Q: What does optB86b-vdW give for a bilayer of GaSe-type In2SSe (S-In-In-Se from the bottom) in AbbA BccB stacking (sites lettered from the bottom, anions in capitals) (remark: not checked against measurements)?
A: The theoretical band gap is 1.1 eV.

Task: estimate the hybrid DFT (HSE06) result for HfO2:(Sr,Nb) in the polar Pca2₁ phase, on 3.12% and 6.25% of cation sites respectively (stress-free, one quasi-random Hf29Nb2SrO64 cell) (remark: not checked against measurements).
Answer: theoretical band gap (counting any defect levels) 4.7 eV

Q: What does HSE06 on r2SCAN+rVV10 geometries give for zinc blende ZnO with Co on 16.7% of the cation sites (stress-free, one quasi-random Zn40Co8O48 cell) (remark: this method missed its lab check; an electronic state is unsure; a structure has almost no gap, so the k-mesh may be too coarse)?
A: The theoretical band gap (counting any defect levels) is 1.9 eV.

Q: What does HSE06 on r2SCAN+rVV10 geometries give for polar orthorhombic (Pca21) ZrO2 with S on 6.25% of the anion sites (stress-free, Zr32O60S4 cell, lowest unconstrained path found for polarization reversal in 32 formula units)?
A: The theoretical band gap (at the transition state) is 3.6 eV.

Q: What does DFT (r2SCAN) give for gallium-doped Hf0.5Zr0.5O2 in the polar Pca2_1 phase, Ga on 12.5% of cation sites with compensating V_O on 3.12% of O sites (clamped to the polar phase's (001) plane at +2% biaxial strain, in its own lowest orientation, one quasi-random Hf14Zr14Ga4O62 cell) (remark: not checked against measurements)?
A: The theoretical band gap (counting any defect levels) is 4.3 eV.

Task: estimate the HSE06 on r2SCAN+rVV10 geometries result for m-phase HfO2 (P21/c) containing silicon at 6.25% and tin at 6.25% of all cations (stress-free, one quasi-random Hf28Si2Sn2O64 cell) (remark: not checked against measurements).
Answer: theoretical band gap (counting any defect levels) 5.5 eV

Q: What does DFT (PBEsol) give for Ho-substituted m-phase ZrO2 (P21/c) with a Ho cation fraction of 12.5% and a compensating O-vacancy fraction of 3.12% (stress-free, one quasi-random Zr28Ho4O62 cell) (remark: not checked against measurements; 4f levels left out)?
A: The theoretical band gap (counting any defect levels) is 3.5 eV.

Task: estimate the DFT (PBEsol) result for P42/nmc tetragonal Hf0.5Zr0.5O2, Be on 3.12% of cation sites, compensating O vacancies on 1.56% of O sites (clamped to the polar phase's (111) plane at 0% biaxial strain, in its own lowest orientation, one quasi-random Zr16Hf15BeO63 cell) (remark: not checked against measurements).
Answer: theoretical band gap (counting any defect levels) 4.0 eV

Task: estimate the DFT (r2SCAN) result for lanthanum-doped Hf0.5Zr0.5O2 in the polar Pca2_1 phase, La on 12.5% of cation sites with compensating V_O on 3.12% of O sites (clamped to the polar phase's (001) plane at -2% biaxial strain, in its own lowest orientation, one quasi-random Hf14Zr14La4O62 cell) (remark: not checked against measurements).
Answer: theoretical band gap (counting any defect levels) 4.3 eV

Q: What does HSE06 on r2SCAN+rVV10 geometries give for non-polar orthorhombic (Pbcn) HfO2 with Gd on 6.25% of the cation sites and compensating vacancies on 1.56% of the O sites (clamped to the polar phase's (111) plane at +2% biaxial strain, in its own lowest orientation, one quasi-random Hf30Gd2O63 cell) (remark: not checked against measurements; 4f levels left out)?
A: The theoretical band gap (counting any defect levels) is 5.1 eV.

Task: estimate the DFT (PBEsol) result for ZnO, layered hexagonal, buckling suppressed by constraint, Cd dopant on 25% of cation sites (clamped to the wurtzite phase's (0001) plane at +1% biaxial strain, one quasi-random Zn36Cd12O48 cell) (remark: the same calculation in HSE06 missed its lab check).
Answer: theoretical band gap (counting any defect levels) 0.5 eV

Task: estimate the HSE06 on r2SCAN+rVV10 geometries result for zinc and hafnium co-doped AlN, hexagonal BN-like polymorph with planarity enforced, 8.33% and 8.33% of cation sites respectively (clamped to the wurtzite phase's (0001) plane at 0% biaxial strain, one quasi-random Al40Zn4Hf4N48 cell) (remark: this method missed its lab check).
Answer: theoretical band gap (counting any defect levels) 3.3 eV

Q: What does HSE06 on r2SCAN+rVV10 geometries give for wurtzite AlN with Sr on 25% of the cation sites and Sn on 25% of the cation sites (stress-free, one quasi-random Al24Sr12Sn12N48 cell) (remark: this method missed its lab check)?
A: The theoretical band gap (counting any defect levels) is 1.0 eV.

Q: What does DFT (PBEsol) give for tetragonal (P42/nmc) ZrO2 co-doped with 3.12 at.% Si and 3.12 at.% Ti (cation basis) (stress-free, one quasi-random Zr30SiTiO64 cell) (remark: not checked against measurements)?
A: The theoretical band gap (counting any defect levels) is 3.4 eV.

Q: What does DFT (r2SCAN) give for strontium and germanium co-doped GaN, hexagonal BN-like polymorph with planarity enforced, 4.17% and 4.17% of cation sites respectively (stress-free, one quasi-random Ga44Sr2Ge2N48 cell) (remark: the same calculation in HSE06 missed its lab check)?
A: The theoretical band gap (counting any defect levels) is 1.6 eV.

Task: estimate the DFT (r2SCAN) result for monoclinic (P21/c) ZrO2 with Sn on 6.25% of the cation sites (clamped to the polar phase's (001) plane at +2% biaxial strain, in its own lowest orientation, one quasi-random Zr30Sn2O64 cell) (remark: not checked against measurements).
Answer: theoretical band gap (counting any defect levels) 4.1 eV